DFT results

1. a-SiC:H with 42 at.% H (modeled as Si40C44H60), reaction Si-H + NH3 → Si-NH2 + H2 of one molecule with one Si-H bond, single representative site, d(Si–H) = 1.49 Å, attacked Si coordination: 2 H + 2 C, leaving H coordination: 1 Si: rev-vdW-DF2 on r²SCAN+rVV10 geometries (remark: not checked against measurements; the glass is a bond-switching model) encounter complex energy relative to the infinitely separated molecule and glass 0.01 eV
2. the gas-phase dissociative electron attachment e⁻ + SeOF3 → SeOF2 + F⁻: ωB97M-V//ωB97X-D3(BJ) (remark: not checked against measurements) thermodynamic energy threshold E_thr at 0 K -2.50 eV
3. S substituting for Si at the Σ9 (221)[1-10] symmetric tilt grain boundary in fluorite CoSi2, 0.79 solutes per nm² of boundary: RPBE (remark: not checked against measurements) E_seg (best site, relative to the matching site in bulk CoSi2, negative if bound) -0.75 eV
4. CrB-type VB: rev-vdW-DF2 (remark: not checked against measurements) formation free energy at 200 °C including harmonic vibrational contributions -0.825 eV atom⁻¹, formation free energy at 300 °C including harmonic vibrational contributions -0.818 eV atom⁻¹, formation free energy at 400 °C including harmonic vibrational contributions -0.812 eV atom⁻¹